DFT results

| compound | space group | functional | result |
|---|---|---|---|
| BaB2SnO6 | R-3 | PBE | volume 13.2 Å³/atom |
| LiSe2O2Cl | Imm2 | PBEsol+D3(BJ) | theoretical minimum vertical band gap 0.691 eV |